Relaxed structures from a DFT study of Ge on Rh's site at the 1/2⟨110⟩ edge dislocation in Rh (Fm-3m)

They can include metastable forms and reference structures, such as a clean host or a free molecule. Learned potentials proposed many of the starting structures, and made any amorphous part.

The defect in the perfect supercell (GeRh287), relaxed in PBEsol with the first 48 atoms held:
288
Lattice="21.3903 0 0 10.6951 19.6482 0 0 0 9.2623" pbc="T T T"
Rh 5.348 6.549 0
Rh 8.021 6.549 0
Rh 10.695 6.549 0
Rh 13.369 6.549 0
Rh 9.358 2.183 0.772
Rh 17.38 8.733 0.772
Rh 20.053 8.733 0.772
Rh 22.727 8.733 0.772
Rh 20.053 15.282 0.772
Rh 8.021 4.366 1.544
Rh 10.695 4.366 1.544
Rh 18.717 10.916 1.544
Rh 21.39 10.916 1.544
Rh 9.358 0 2.316
Rh 6.685 6.549 2.316
Rh 9.358 6.549 2.316
Rh 12.032 6.549 2.316
Rh 20.053 13.099 2.316
Rh 16.043 8.733 3.087
Rh 18.717 8.733 3.087
Rh 21.39 8.733 3.087
Rh 24.064 8.733 3.087
Rh 9.358 4.366 3.859
Rh 20.053 10.916 3.859
Rh 5.348 6.549 4.631
Rh 8.021 6.549 4.631
Rh 10.695 6.549 4.631
Rh 13.369 6.549 4.631
Rh 9.358 2.183 5.403
Rh 17.38 8.733 5.403
Rh 20.053 8.733 5.403
Rh 22.727 8.733 5.403
Rh 20.053 15.282 5.403
Rh 8.021 4.366 6.175
Rh 10.695 4.366 6.175
Rh 18.717 10.916 6.175
Rh 21.39 10.916 6.175
Rh 9.358 0 6.947
Rh 6.685 6.549 6.947
Rh 9.358 6.549 6.947
Rh 12.032 6.549 6.947
Rh 20.053 13.099 6.947
Rh 16.043 8.733 7.719
Rh 18.717 8.733 7.719
Rh 21.39 8.733 7.719
Rh 24.064 8.733 7.719
Rh 9.358 4.366 8.49
Rh 20.053 10.916 8.49
Rh 0.002 0.004 0.001
Rh 2.675 0 0.003
Rh 5.349 0.001 0.001
Rh 8.022 -0.001 0
Rh 10.695 -0.001 0
Rh 13.367 0.002 0.001
Rh 16.041 0.001 0.003
Rh 18.716 0.001 0
Rh 16.043 6.549 0
Rh 24.064 6.55 0.001
Rh 18.717 6.55 0
Rh 21.39 6.55 0.001
Rh 8.022 13.096 0.001
Rh 10.693 13.097 0.001
Rh 13.368 13.099 -0.001
Rh 16.043 13.098 0
Rh 18.717 13.099 0
Rh 21.39 13.099 0
Rh 24.064 13.099 0
Rh 26.739 13.099 -0.001
Rh 1.341 2.19 0.773
Rh 4.014 2.184 0.773
Rh 6.685 2.183 0.773
Rh 12.031 2.183 0.773
Rh 14.703 2.184 0.773
Rh 17.377 2.189 0.773
Rh 20.054 2.186 0.77
Rh 6.684 8.732 0.772
Rh 9.358 8.731 0.772
Rh 12.032 8.731 0.772
Rh 14.706 8.731 0.772
Rh 25.401 8.732 0.772
Rh 9.357 15.28 0.775
Rh 12.032 15.281 0.772
Rh 14.705 15.284 0.771
Rh 17.38 15.281 0.772
Rh 22.726 15.281 0.772
Rh 25.402 15.284 0.77
Rh 28.075 15.282 0.772
Rh 2.672 4.362 1.543
Rh 5.348 4.367 1.544
Rh 13.369 4.367 1.544
Rh 16.045 4.362 1.542
Rh 18.718 4.369 1.544
Rh 21.39 4.369 1.545
Rh 8.021 10.913 1.544
Rh 10.696 10.913 1.544
Rh 13.369 10.915 1.544
Rh 16.043 10.915 1.544
Rh 24.064 10.915 1.544
Rh 26.738 10.916 1.544
Rh 10.695 17.465 1.544
Rh 13.367 17.467 1.549
Rh 16.045 17.465 1.547
Rh 18.717 17.465 1.544
Rh 21.389 17.465 1.544
Rh 24.062 17.465 1.547
Rh 26.739 17.468 1.55
Rh 29.411 17.465 1.544
Rh 1.34 0.001 2.314
Rh 4.011 0 2.316
Rh 6.685 0 2.316
Rh 12.031 0.001 2.316
Rh 14.705 0.001 2.315
Rh 17.377 0.002 2.314
Rh 20.053 0 2.316
Rh 4.01 6.548 2.316
Rh 14.707 6.547 2.316
Rh 20.054 6.548 2.318
Rh 22.728 6.55 2.316
Rh 17.38 6.55 2.316
Rh 9.358 13.094 2.321
Rh 12.031 13.099 2.316
Rh 14.706 13.099 2.316
Rh 17.38 13.099 2.316
Rh 22.727 13.099 2.316
Rh 25.401 13.099 2.315
Rh 28.076 13.1 2.316
Rh 2.676 2.183 3.091
Rh 5.349 2.183 3.088
Rh 8.022 2.183 3.088
Rh 10.695 2.183 3.088
Rh 13.368 2.183 3.088
Rh 16.041 2.183 3.09
Rh 18.715 2.184 3.084
Rh 21.392 2.184 3.084
Rh 5.348 8.733 3.088
Rh 8.021 8.732 3.087
Rh 10.695 8.732 3.088
Rh 13.369 8.733 3.088
Rh 10.695 15.283 3.092
Rh 13.37 15.282 3.087
Rh 16.044 15.281 3.088
Rh 18.717 15.282 3.087
Rh 21.39 15.281 3.087
Rh 24.063 15.281 3.087
Rh 26.737 15.282 3.087
Rh 29.413 15.283 3.092
Rh 4.011 4.366 3.86
Rh 6.684 4.366 3.86
Rh 12.032 4.366 3.86
Rh 14.705 4.366 3.86
Rh 17.379 4.367 3.86
Rh 20.054 4.362 3.863
Rh 22.729 4.367 3.86
Rh 6.683 10.915 3.859
Rh 9.358 10.92 3.857
Rh 12.033 10.914 3.859
Rh 14.706 10.915 3.859
Rh 17.38 10.916 3.859
Rh 22.727 10.916 3.859
Rh 25.4 10.916 3.86
Rh 12.04 17.465 3.861
Rh 14.711 17.465 3.86
Rh 17.381 17.465 3.86
Rh 20.053 17.465 3.86
Rh 22.726 17.465 3.86
Rh 25.396 17.465 3.86
Rh 28.067 17.465 3.859
Rh 30.749 17.465 3.86
Rh -0.001 -0.001 4.628
Rh 2.674 -0.001 4.633
Rh 5.348 0 4.633
Rh 8.021 0.001 4.632
Rh 10.695 0 4.632
Rh 13.368 0.001 4.632
Rh 16.042 0 4.633
Rh 18.717 -0.002 4.628
Rh 16.043 6.549 4.631
Rh 24.064 6.549 4.631
Rh 18.717 6.55 4.631
Rh 21.39 6.55 4.632
Rh 8.02 13.098 4.636
Rh 10.697 13.098 4.636
Rh 13.371 13.098 4.63
Rh 16.044 13.099 4.631
Rh 18.716 13.099 4.632
Rh 21.39 13.099 4.631
Rh 24.063 13.099 4.631
Rh 26.736 13.098 4.629
Rh 1.335 2.182 5.404
Rh 4.011 2.183 5.404
Rh 6.685 2.183 5.404
Rh 12.032 2.183 5.404
Rh 14.706 2.183 5.404
Rh 17.381 2.183 5.404
Rh 20.054 2.188 5.399
Rh 6.684 8.732 5.403
Rh 9.358 8.733 5.402
Rh 12.032 8.732 5.403
Rh 14.705 8.734 5.403
Rh 25.402 8.734 5.403
Rh 9.358 15.282 5.404
Rh 12.035 15.279 5.406
Rh 14.707 15.281 5.405
Rh 17.381 15.281 5.404
Rh 22.726 15.282 5.403
Rh 25.401 15.282 5.404
Rh 28.072 15.28 5.406
Rh 2.674 4.366 6.176
Rh 5.347 4.367 6.175
Rh 13.369 4.367 6.175
Rh 16.042 4.367 6.176
Rh 18.716 4.369 6.175
Rh 21.391 4.369 6.175
Rh 8.022 10.912 6.175
Rh 10.694 10.912 6.175
Rh 13.367 10.919 6.177
Rh 16.043 10.915 6.175
Rh 24.064 10.915 6.175
Rh 26.74 10.919 6.177
Rh 10.697 17.465 6.176
Rh 13.368 17.462 6.171
Rh 16.045 17.465 6.173
Rh 18.718 17.465 6.176
Rh 21.39 17.465 6.175
Rh 24.062 17.465 6.173
Rh 26.74 17.463 6.171
Rh 29.413 17.465 6.177
Rh 1.337 0 6.948
Rh 4.01 -0.002 6.95
Rh 6.686 0.001 6.947
Rh 12.031 0.001 6.947
Rh 14.707 -0.002 6.949
Rh 17.38 0.001 6.948
Rh 20.054 0.002 6.946
Rh 4.011 6.55 6.947
Rh 14.705 6.551 6.947
Rh 17.38 6.55 6.947
Rh 20.054 6.55 6.947
Rh 22.728 6.551 6.947
Rh 12.035 13.092 6.947
Rh 14.708 13.097 6.947
Rh 17.38 13.098 6.947
Rh 22.727 13.099 6.947
Rh 25.398 13.098 6.947
Rh 28.071 13.092 6.946
Rh 9.358 13.096 6.95
Rh 2.673 2.183 7.72
Rh 5.348 2.183 7.719
Rh 8.022 2.183 7.719
Rh 10.695 2.183 7.719
Rh 13.369 2.183 7.719
Rh 16.044 2.183 7.721
Rh 18.719 2.185 7.719
Rh 21.39 2.186 7.719
Rh 5.347 8.732 7.718
Rh 8.021 8.732 7.718
Rh 10.695 8.731 7.718
Rh 13.369 8.732 7.719
Rh 10.697 15.28 7.72
Rh 13.371 15.281 7.717
Rh 16.045 15.28 7.719
Rh 18.717 15.283 7.719
Rh 21.389 15.283 7.719
Rh 24.063 15.281 7.719
Rh 26.737 15.282 7.717
Rh 29.41 15.278 7.719
Rh 4.012 4.366 8.49
Rh 6.684 4.366 8.49
Rh 12.032 4.366 8.491
Rh 14.705 4.367 8.49
Rh 17.38 4.369 8.489
Rh 20.053 4.365 8.491
Rh 22.728 4.369 8.49
Rh 6.684 10.913 8.492
Rh 9.358 10.916 8.491
Rh 12.032 10.912 8.492
Rh 14.707 10.915 8.492
Rh 17.38 10.916 8.491
Rh 22.727 10.916 8.491
Rh 25.4 10.916 8.491
Rh 12.036 17.464 8.49
Rh 14.712 17.465 8.491
Rh 17.373 17.465 8.491
Rh 20.053 17.465 8.491
Rh 22.734 17.465 8.491
Rh 25.396 17.465 8.491
Rh 28.071 17.466 8.492
Ge 30.749 17.465 8.491
